DFT results

Q: What does HSE06+D3(BJ) give for a freestanding sheet of Na2ZrCl6 (space group R-3) (number of layers: 2)?
A: The computed bandgap is 5.13 eV.

Q: What does HISS give for Sr2AgGa(010) (space group Amm2) (film 4.5 angstroms in thickness)?
A: The computed bandgap is 0.00 eV.

Task: estimate the GGA-PBEsol result for the (110) surface of W5Mo (space group C2/m) (12.0 Å film).
Answer: computed bandgap 0.00 eV

Q: What does r²SCAN+SOC give for ScIrGa(10-10) (space group P-62m) (film 6.1 angstroms in thickness)?
A: The computed bandgap is 0.00 eV.

Task: estimate the r²SCAN result for Rh2NiAl4(0001) (space group R-3m) (film 13.3 angstroms in thickness).
Answer: computed bandgap 0.00 eV

Q: What does HSE give for NiAs-type NbS(11-20) (space group P6_3/mmc) (film 8.1 angstroms in thickness)?
A: The computed bandgap is 0.00 eV.

Q: What does HSE12s give for TaCoNiSi3(11-20) (space group R3m) (film 5.8 angstroms in thickness)?
A: The computed bandgap is 0.00 eV.

Task: estimate the HSE result for Sc4Ag2ZnGa(11-20) (space group R-3m) (film 4.7 angstroms in thickness).
Answer: computed bandgap 0.00 eV

Q: What does GGA-PBEsol give for PrCu2Sn2 (space group P4/nmm)?
A: The computed bandgap is 0.00 eV.

Task: estimate the DFT-LDA result for Ba2CaS3 (space group Immm).
Answer: computed bandgap 2.08 eV

Task: estimate the TASK result for a freestanding sheet of NbSe2Cl2 (space group P-1) (number of layers: 2).
Answer: computed bandgap 1.60 eV

Task: estimate the HSE result for FeCo2 (space group C2/m).
Answer: computed bandgap 0.00 eV

Q: What does GAM give for Ca2PoTe (space group P4/mmm)?
A: The computed bandgap is 1.54 eV.

Task: estimate the HISS result for the (101) surface of Cr8Rh (space group I4/mmm) (8.1 Å film).
Answer: computed bandgap 0.00 eV

Q: What does HSE give for Li2UN2 (space group P-3m1) (remark: doubtful)?
A: The computed bandgap is 1.28 eV.

Q: What does HSE12s give for ordered AlAs0.4Sb0.6(010) (space group Cm) (film 4.2 angstroms in thickness)?
A: The computed bandgap is 2.16 eV.